## CoSi2(110)/1L-MoS2
r2SCAN+rVV10 with HSE06 band edges results
remark: this method failed a lab check: a barrier's change between two contacts, against spectra
electron barrier: 0.553 eV
hole barrier: 1.53 eV

## hexagonal Ti2GaN(0001)/orthorhombic GdGaO3(110)
r2SCAN+rVV10 with HSE06 band edges results
remark: this method failed a lab check: a barrier's change between two metals on one substrate; 4f levels left out
electron barrier: 2.06 eV
hole barrier: 3.76 eV

## trigonal Ag2F(01-11)/monoclinic HfSe3(001)
r2SCAN+rVV10 with HSE06 band edges results
remark: this method failed a lab check: a barrier's change between two metals on one substrate
electron barrier: 0.506 eV
hole barrier: 0.320 eV

## PtGe/BP(110) contact
r2SCAN with HSE06 band edges results
remark: this method failed a lab check: a barrier's change between two contacts on one III–V crystal; this method failed a lab check: a barrier's change between two nitrides or other such compounds on Si or Ge
electron barrier: 1.35 eV
hole barrier: 0.593 eV

## cubic NbN(100)/rhombohedral GeTe(11-20)
r2SCAN+rVV10 with HSE06 band edges results
remark: this method failed a lab check: a barrier's change between two metals on one substrate
electron barrier: 0.566 eV

## tetragonal Ti5Si4(100)/orthorhombic RuSb2(010), coincidence cell 3
r2SCAN+rVV10 with HSE06 band edges results
remark: this method failed a lab check: a barrier's change between two metals on one substrate
electron barrier: -0.0981 eV
hole barrier: 0.620 eV

## Sb(0001)/1L-WSSe (S side down)
r2SCAN+rVV10 with HSE06 band edges results
remark: this method failed a lab check: a barrier's change between two contacts, against spectra
electron barrier: 0.224 eV
hole barrier: 1.71 eV

## NiGe/CdZnTe2(001) contact
r2SCAN with HSE06 band edges results
remark: this method failed a lab check: a barrier's change between two contacts on one III–V crystal; this method failed a lab check: a barrier's change between two nitrides or other such compounds on Si or Ge
electron barrier: 0.722 eV
hole barrier: 0.754 eV

## TiGe2/CdS(000-1) contact
r2SCAN with HSE06 band edges results
remark: this method failed a lab check: a barrier's change between two contacts on one III–V crystal; this method failed a lab check: a barrier's change between two nitrides or other such compounds on Si or Ge
electron barrier: 0.0809 eV
hole barrier: 2.08 eV

## cubic ThTe(100)/tetragonal Ca4Bi2O(001)
r2SCAN+rVV10 with HSE06 band edges results
remark: this method failed a lab check: a barrier's change between two metals on one substrate
electron barrier: 0.0330 eV
hole barrier: 0.890 eV

## Pd(001)–bixbyite-type Sc2O3(110) interface
r2SCAN+rVV10 with HSE06 band edges results
electron barrier: 3.01 eV

## R-3m PtCoO2(01-12) on Im-3 IrAs3(110)
r2SCAN+rVV10 with HSE06 band edges results
remark: this method failed a lab check: a barrier's change between two metals on one substrate
electron barrier: 1.03 eV
hole barrier: -0.298 eV